DFT-r2SCAN predicts that Y5ScAsS5 (P1) has an energy of formation of -2.2 eV per atom.
DFT (LDA) predicts that the (110) TiMnFePt surface (F-43m) (8.5 Å slab) has a work function of 4.9 eV.